{"compound": "Ca2Pt2Cd", "system": "(010) film, about 9 Å thick, with Pd for the outermost Pt", "method": "BLYP", "DOS within ~0.2 eV of EF [states/eV per atom]": 0.390}